DFT results

DFT-HSE06 predicts that K4RhO5 (I4) has a calculated direct gap Eg^dir of 2.13 eV.
DFT-HSE06 gives Rb₃U₄O₁₂ (#166) a calculated direct gap Eg^dir of 2.97 eV.
DFT-HSE06 predicts that SmF3 (Pnma) (remark: 4f levels left out) has a calculated direct gap Eg^dir of 10.19 eV.
DFT-HSE06 gives Ba2UAs3 (C2/m) a calculated direct gap Eg^dir of 1.05 eV.
GW (G₀W₀@r2SCAN) gives Ba₃MgPtO₆ (#167) a calculated direct gap Eg^dir of 4.83 eV, a Z_VBM of 0.76, a quasiparticle renormalization factor Z at the CBM of 0.80, a calculated E_gap with SO coupling of 4.68 eV and a calculated lowest direct energy gap with spin–orbit effects of 4.75 eV.
DFT-HSE06 gives C10H8N8Pt (C2/c) a calculated direct gap Eg^dir of 2.89 eV, a calculated E_gap with SO coupling of 2.80 eV and a calculated lowest direct energy gap with spin–orbit effects of 2.82 eV.
r2SCAN+rVV10 predicts that CsK₂Sr₂Cl₇ (#12) has a calculated direct gap Eg^dir of 5.35 eV.
DFT-HSE06 gives orthorhombic iron(III) molybdate a calculated direct gap Eg^dir of 3.91 eV.